r2SCAN predicts that Cl substituting for O in a stack of amorphous SiO2 sandwiched between Mo(110) electrodes, with 1.8 nm⁻² of excess O (2.0 Å from the outermost electrode layer at interface 1, site with 2 Mo + 1 Si nearest neighbours, areal density 8.9×10¹³ cm⁻²) (remark: one site in one model; the defect moves or rebonds away from this site; includes another atom's leaving its site; includes a wider rearrangement of the stack; not checked against measurements) has an E_form (E_F = electrode Fermi level, μ referenced to molecular Cl2 and O2) of 1.71 eV.

r2SCAN predicts that Pt_Al in 2H-AlN (charge-state-specific ground-state geometry) (remark: not checked against measurements) has a minimum principal component of the elastic dipole tensor, charge state +1, Fermi level at the valence band maximum (positive for expansion) of 7.6 eV, an intermediate principal double-force moment of the defect (elastic dipole, positive = expansive), charge +1, Fermi level at the top of the valence band of 8.2 eV and a largest principal value of the elastic dipole tensor in charge state +1 with the Fermi level at the VBM (positive for lattice expansion) of 8.2 eV.

r2SCAN with semicore states predicts that an O atom (bonded to 2 In and 2 Zn at 1.90 to 2.38 Å) in amorphous phase of InGaZnO4 (270 K/ps quench) (pristine structure from quench run 1) (remark: such values missed their lab check; a learned potential made the glass) has a ¹⁷O quadrupolar coupling constant C_Q of 3.26 MHz.

r2SCAN gives an O atom (bonded to 1 In and 2 Ga; 2.94 Å from the defect) at an O vacancy (charge +2; the missing O was bonded to 2 In and 2 Ga; nearest metals In at 2.1 Å, Ga at 2.4 Å, Ga at 2.5 Å, In at 2.5 Å and Ga at 3.6 Å) in amorphous In-Ga oxide (In:Ga = 1:2) (remark: such values missed their lab check; a learned potential made the glass) a ¹⁷O quadrupolar coupling constant C_Q of 5.40 MHz and an EFG asymmetry parameter η of 0.67.

HSE06 gives Re_Sc in Al7ScN8 in Cm (ordered phase of the alloy) a minimum Re–N interatomic distance in charge state -2 of 1.84 angstrom and a displacement of Re from the lattice site in charge state -2 of 0.72 angstrom.

r2SCAN predicts that wurtzite ZnS with Cd on 25% of the cation sites (stress-free, one quasi-random Zn36Cd12S48 cell, single domain) (remark: not checked against measurements) has a piezoelectric coefficient e33 of 0.26 C m⁻², a piezoelectric coefficient e31 of -0.18 C m⁻², a piezoelectric coefficient e15 of -0.14 C m⁻² and an e31,f of -0.27 C m⁻².

r2SCAN+rVV10 gives titanium-doped tetragonal-phase HfO2 (P42/nmc), doping level 6.25% of cation sites (ε_xx = ε_yy = +1% referred to the polar phase's (111) plane, this phase's own lowest-energy orientation, one SQS realization, Hf30Ti2O64) (remark: not checked against measurements; the tetragonal cell is distorted, and is tetragonal only on average) a calculated band gap E_g (counting any defect levels) of 3.77 eV.

HSE06 ΔSCF on r2SCAN+rVV10 geometries predicts that a C atom (in C5HF6O2; bonded to O and 2 C, and to O of the surface) of reacted hexafluoroacetylacetone (enol) (split into C5HF6O2 (on Ga and O) and H (on O)) on adsorbate-free β-Ga2O3(010) (adsorbate coverage of 0.73 per nm²) (remark: its lab check passed, but had no case like this; the surface is metastable, as it has a lower form; other products may be lower) has a binding energy E_b of the carbon 1s level with respect to the vacuum level of the surface without adsorbates (calibrated to one measured line) of 294.38 eV.

rev-vdW-DF2 gives GeBr4 in solid form (molecular crystal, sp. gr. P21/c, Z(primitive) = 4) a mass per unit volume of 3.831 g/cm3, a lattice parameter (unique axis) of 6.745 angstrom and a lowest non-acoustic phonon frequency at the Gamma point of 20 cm^-1.

HSE06 predicts that the (Mg_Si–O_N) defect complex in β-Si3N4 (charge-state-specific ground-state geometry) (remark: not checked against measurements) has a donor level (0/+) above E_v of 0.03 eV, a pressure dependence of the (+1/0) level above E_V, d(E_T − E_V)/dP of -4 meV/GPa and a ∂(E_CBM − ε(+1/0))/∂P of 18 meV/GPa.

HSE06 gives Sc/V co-substituted ZrO2 (monoclinic, P21/c) with cation fractions of 3.12% and 3.12%, respectively (stress-free, Zr30ScVO64 SQS supercell, one configuration) (remark: not checked against measurements) a shortest edge length of the pseudo-cubic unit cell of 5.142 angstrom, an intermediate edge length of the pseudocubic cell of 5.171 angstrom and a maximum pseudocubic lattice parameter of 5.340 angstrom.

CCSD(T)//ωB97X-D3(BJ) gives gas-phase AlH2(SiH3) fragmentation yielding AlH2 and SiH3 (remark: not checked against measurements) a bond dissociation energy (BDE) at 0 K of 2.98 eV.

r2SCAN+rVV10 predicts that one Rh atom on free-standing graphene with a single C vacancy (where it lands) (remark: this method missed its lab check) has a distance from the sheet's mid-plane of 1.28 angstrom.

r2SCAN ΔSCF on HSE06 geometries predicts that a Si atom (bonded to 4 O at 1.57 to 1.81 Å; 0.0 Å from the defect's centre; 4.0 Å into the amorphous SiO2 from the interface) at a Si dangling bond (backed by three O) (charge +1; 4.0 Å into the amorphous SiO2 from the interface) in a stack of SiO2-capped Si0.75Ge0.25(110) pseudomorphically strained to silicon (remark: atoms' shifts narrowly missed their lab check; one small model of the interface; atoms move off their sites; a final state kept from drawing electrons into an empty level; the frozen core made Si's shifts 12% too large in test molecules; includes this model's interface dipole) has a Si 2p binding energy shift referenced to the average in the interior of defect-free Si0.75Ge0.25 of 5.30 eV.

ωB97M-V//ωB97X-D3(BJ) gives the gas-phase ion-pair formation e⁻ + HfCpBr2 → HfCpBr⁺ + Br⁻ + e⁻ (remark: not checked against measurements) a thermochemical threshold at 0 K of 7.74 eV.

r2SCAN+rVV10 predicts that wurtzite-type Al0.67Sc0.33N with gallium substituted on 8.33% of the cation sites ((0001) film, biaxial strain ε = +1%, one Al28Sc16Ga4N48 quasirandom cell, no domain walls) (remark: not checked against measurements) has a piezoelectric coefficient e33 of 2.84 C m⁻², a piezoelectric coefficient e31 of -0.71 C m⁻², a piezoelectric coefficient e15 of -0.18 C m⁻² and an e31,f of -2.70 C m⁻².

transition-state theory on r2SCAN+rVV10 predicts that MoO2Cl2 adsorbed on a full inhibitor layer of 1,3-diisopropylimidazol-2-ylidene (bound by IiPr + H* → C9H17N2*; 0.7 per nm²) on amorphous SiO2 with 4.1 OH per nm² (1.45 nm² cell) (remark: not checked against measurements; one patch of a glass that a learned potential made; the slab has a lower form; with estimated vibrations) has an Arrhenius activation energy for molecular desorption (400 °C) of 1.50 eV, a log10 of the pre-exponential for desorption of the adsorbed molecule without reaction, in s⁻¹, at 400 °C of 17.3, a lg(k_des/s⁻¹), molecular desorption, T = 250 °C of 2.8, a lg(k_des/s⁻¹), molecular desorption, T = 400 °C of 6.1 and a lg(k_des/s⁻¹), molecular desorption, T = 550 °C of 8.1.

ωB97M-V/SMD//B3LYP-D4 predicts that the Si–Si bond-breaking reaction between HF2⁻ and Si(GeH3)(SiH3)(OH)-SiH3, a cluster model for SiGe, in water (extra explicit waters: 3, etchant: 1 M, mechanism: associative) (remark: this method missed its lab check; no saddle was found, so a constrained structure stands in for it) has an electronic energy of TS2 (Si–Si bond cleavage) relative to separated reactants of 7.6 kJ/mol.

scalar-relativistic r2SCAN predicts that the Br + In system (two neutral atoms in free space) (collision treated classically, repulsive wall only, lowest state found, as a function of relative translational energy) (remark: not checked against measurements) has a diffusion cross-section Q⁽¹⁾ at E = 100 eV of 4.83 Å², a diffusion cross-section Q⁽¹⁾ at E = 300 eV of 3.07 Å², a diffusion cross-section Q⁽¹⁾ at E = 1000 eV of 1.73 Å² and a diffusion cross-section Q⁽¹⁾ at E = 3000 eV of 0.900 Å².

scalar-relativistic r2SCAN predicts that the C + Mg system (two neutral atoms in free space) (lowest-energy state found, with respect to the isolated atoms) (remark: not checked against measurements) has an interaction energy at a separation of 0.7 Å of 76.49 eV, an interaction energy at a separation of 0.8 Å of 49.63 eV, an interaction energy at a separation of 0.9 Å of 33.75 eV, an interaction energy at a separation of 1 Å of 23.68 eV, an interaction energy at a separation of 1.1 Å of 16.64 eV and an interaction energy at a separation of 1.2 Å of 11.30 eV.

transition-state theory on optB88-vdW//r2SCAN+rVV10 predicts that the reaction N-H* + SiMe3(NMe2) → N-SiMe3* + HNMe2 (SiMe3(NMe2) = (dimethylamino)trimethylsilane) on aminated (001) surface of monoclinic HfO2 with bridging NH2 and OH densities of 3.8 and 3.8 nm⁻², respectively (1.06 nm² surface unit cell, gas-phase pressure of 10 Pa) (remark: not checked against measurements; the slab has a lower form) has an Arrhenius-form activation energy for release of the gaseous product from the surface at 250 °C of 0.36 eV and a log10(k_des/s⁻¹) of the gaseous product at 250 °C of 12.2.

RPBE//rev-vdW-DF2 predicts that the reaction Mo(N(CH3)2)4(NH2)* → Mo(N(CH3)2)3(NH2)* + N(CH3)2* on Mo/N-terminated β-Mo2N(001) (remark: this method puts whole depositions too far uphill) has a reaction energy at infinite separation of the adsorbed species of -1.24 eV.

r2SCAN predicts that an O vacancy with one H inside, in amorphous GaZnO (cation ratio Ga:Zn = 1:1) (mean of the values at the individual sites) (remark: a learned potential made the glass; not checked against measurements; the RPA puts such levels lower in energy; some of its traps are shallow in r2SCAN, and may ionise in a larger cell) has a transition level (-/+) below E_c of -0.40 eV and an E_c − E(+1/-1), both charge states taken after any downhill hop of -0.45 eV.

r2SCAN+rVV10 predicts that cerium-doped tetragonal-phase ZrO2 (P42/nmc), doping level 6.25% of cation sites (ε_xx = ε_yy = -2% referred to the polar phase's (111) plane, this phase's own lowest-energy orientation, one SQS realization, Zr30Ce2O64) has an effective CN of Ce of 7.6, an average bond length l_av of Ce of 2.289 angstrom, an effective CN of Zr of 6.7, an average bond length l_av of Zr of 2.150 angstrom, an effective CN of O of 3.3 and an average bond length l_av of O of 2.157 angstrom.